Task: estimate the DFT-r2SCAN result for a Zn atom (bonded to 4 O; 3.91 Å from the defect) at interstitial H (charge -1; as H on metal; nearest metals In at 1.8 Å, In at 2.6 Å, In at 3.2 Å, In at 3.4 Å and Ga at 3.4 Å) in a-In–Ga–Zn–O with cation ratio In:Ga:Zn = 1:2:1 (remark: not checked against measurements; a learned potential made the glass; usually not the lowest form at this charge; without the cell's charged background, about 0.2 eV higher per unit of positive charge; with the core hole its sign may differ).
Answer: initial-state Zn 1s binding energy relative to the average for zinc in the defect-free film -0.26 eV and initial-state chemical shift of the Zn 1s XPS binding energy from the same atom's defect-free value -0.09 eV

Q: What does rev-vdW-DF2 give for CHC adsorbed on the NiSi (010) facet terminated by nickel and silicon (b axis shortest, c axis longest) (remark: this method missed its lab check)?
A: The formation energy relative to CH4(g) and H2(g) is 2.82 eV.